Computed values

At the r2SCAN+rVV10 with HSE06 band edges level, Im-3m Ta(110) on I4/mcm AgAuF4(100) (remark: this method failed a lab check: a barrier's change between two metals on one substrate) shows an n-type SBH of 0.894 eV and a p-type SBH of 1.41 eV.